Computed values

Calculations on an In atom (neighbours O at 2.03, 2.18, 2.19, 2.20, 2.23 and 2.28 Å; nearest metal Ga at 3.11 Å; 4.41 Å from the defect) at an O vacancy with one H 3.7 Å away (charge 0; as H on metal; the missing O was bonded to 2 In and 1 Ga; the metals nearest to the vacant site are In at 2.0 Å, Zn at 2.2 Å, Zn at 2.6 Å, Zn at 2.7 Å and Ga at 2.9 Å) in a-InGaZnO4 model prepared by cooling at 270 K/ps with r2SCAN (remark: not checked against measurements; a learned potential made the glass; it may ionize in a larger cell; this method's Ga and In couplings were 30 to 70% too small in two measured radicals; the isotropic part lacks core polarization) yield an isotropic ¹¹⁵In hyperfine coupling of 119 MHz, a principal ¹¹⁵In hyperfine value (smallest in size) of 116 MHz, a principal ¹¹⁵In hyperfine value (middle in size) of 116 MHz and a principal ¹¹⁵In hyperfine value (largest in size) of 124 MHz.

Calculations on ZrO2:Ga (Pca2₁, 6.25% cation-site substitution, 1.56% of O sites vacant for charge balance) ((001) film with εxx = εyy = -1% in the film plane, one Zr30Ga2O63 SQS supercell, homogeneous reversal, former spacer layers carrying the polarization afterwards and former polar layers acting as spacers) with LDA (remark: the same calculation in r2SCAN+rVV10 missed its lab check; real films switch at far lower fields) yield an intrinsic coercive field from the path's steepest slope (forward) of 9.2 MV/cm and an intrinsic coercive field from the path's steepest slope (backward) of 5.6 MV/cm.

With HISS + transition-state theory with a kT/h prefactor, we obtain for near-interface V_O, SiO2 on Si-strained Si0.5Ge0.5(001) (0.9 Å into the Si0.5Ge0.5 from interface 1, total charge 0, reaction: Si-Si + HCl → Si-Cl + H-Si) (remark: one path at one site in one model; not checked against measurements) a log10 of the zero-point-corrected forward rate per second (at 125 °C) of 4.9, a log10 of the zero-point-corrected forward rate per second (at 400 °C) of 8.4, a log10 of the zero-point-corrected reverse rate per second (at 125 °C) of -12.8 and a log10 of the zero-point-corrected reverse rate per second (at 400 °C) of -2.1.

With r2SCAN, we obtain for a Zn atom (bonded to 4 O; 3.97 Å from the defect) at interstitial H (charge +1; as a hydroxyl; nearest metals Ga at 2.5 Å, Zn at 2.6 Å, Ga at 2.7 Å, In at 2.7 Å and In at 2.8 Å) in amorphous phase of In-Ga-Zn-O with 1:1:2 cation stoichiometry (remark: such values missed their lab check; a learned potential made the glass; includes a lasting rearrangement of the glass) a quadrupole coupling C_Q of ⁶⁷Zn of 19.7 MHz and a field-gradient asymmetry η of 0.25.

With LAK on r2SCAN geometries, we obtain for an O atom (bonded to 2 Ga and 2 Zn; to 1 Ga and 2 Zn without the defect; 2.68 Å from the defect) at an O vacancy holding two H (charge 0; as two H on metals; the missing O was bonded to 4 Zn; nearest metals Zn at 2.0 Å, Zn at 2.1 Å, Zn at 2.4 Å, Zn at 2.8 Å and Zn at 2.9 Å) in a-GaZnO (Ga:Zn = 1:5) (remark: such values missed their lab check; a learned potential made the glass; includes a lasting rearrangement of the glass) a quadrupole coupling C_Q of ¹⁷O of 1.76 MHz.

With r2SCAN, we obtain for an In atom (bonded to 5 O; 2.98 Å from the defect) at an O vacancy holding two H (charge +2; as one H on metal and a hydroxyl; the missing O was bonded to 2 In and 1 Zn; nearest metals Zn at 1.8 Å, In at 2.2 Å, In at 2.5 Å, In at 3.4 Å and In at 3.4 Å) in a-InZnO (In:Zn = 5:1) (remark: such values missed their lab check, which had only other elements; a learned potential made the glass) a quadrupole coupling C_Q of ¹¹⁵In of 206 MHz and a field-gradient asymmetry η of 0.11.

With transition-state theory on PBEsol, we obtain for one Sb adatom at the triangular-microfaceted B step of the Pt(111) surface (remark: the same calculation in r2SCAN+rVV10 missed its lab check on barriers) a rate per path of descending the step by a hop (25 °C) of 36 s⁻¹, a rate per path of descending the step by a hop (100 °C) of 5300 s⁻¹, a rate per path of descending the step by a hop (250 °C) of 1.6e+06 s⁻¹ and a rate per path of descending the step by a hop (400 °C) of 3.7e+07 s⁻¹.

With HSE06, we obtain for Rh incorporated on the Si sublattice (RhSi) in β-silicon nitride (charge -2, spin 3/2, about Cs symmetry, nucleus: N with 2 Si at 1.64 to 1.65 Å and 1 Rh at 2.00 Å, 2.0 Å from the atom with the most spin) a net p spin on the atom (in its PAW sphere) of 0.093 electrons.